Calculated properties

Q: What does LAK on r2SCAN geometries give for an O atom (bonded to 2 Ga; 2.62 Å from the defect) at interstitial H (charge +1; as a hydroxyl; nearest metals Zn at 2.5 Å, In at 2.8 Å, In at 2.8 Å, Ga at 3.0 Å and In at 3.1 Å) in amorphous InGaZnO4 (cooled at 270 K/ps) (remark: such values missed their lab check; a learned potential made the glass)?
A: The C_Q (e²qQ/h) of ¹⁷O is 4.50 MHz.